Simulation summary

interstitial H close to the a-SiO$_2$/(-201)-oriented β-Ga$_2$O$_3$ interface, 1.5 Å from interface 2 in a-SiO$_2$, bonded to 1 O for q = +1 and to 1 Ga for q = -1 by HSE06 hybrid DFT (remark: one site in one model; this method missed its lab check) -> transition level above valence band of β-Ga2O3 (+1/-1) 3.73 eV, transition level below conduction band of β-Ga2O3 (+1/-1) 0.46 eV, transition level above valence band of amorphous SiO2 (+1/-1) 4.14 eV, transition level below conduction band of amorphous SiO2 (+1/-1) 3.33 eV